Computed values

compound & space group & method & remark & electron band mass [m_e] \\
\hline
SrLa2HfO6 & R3 & rMGGAC & - & 0.72 \\
AlGaInAs$_{3}$ & Cc, no. 9 & LDA & - & 0.04 \\
ordered Mg$_{0.75}$Cd$_{0.25}$O & Imm2, no. 44 & AM05 & - & 0.30 \\
Ti2Pt2GeSi & P-4m2 & TPSS & doubtful & 0.57 \\
Cd$_{2}$SrF$_{6}$ & P$\bar{3}$1m, no. 162 & GLLB-SC & - & 0.68 \\
ScSb3Se4TeS & Pm & rVV10 & - & 0.42 \\
PbSnSrRb$_{2}$Se$_{4}$ & Cm, no. 8 & r²SCAN & - & 0.35 \\
B$_{5}$P$_{2}$AsSb$_{2}$ & R3m, no. 160 & LDA & - & 0.35 \\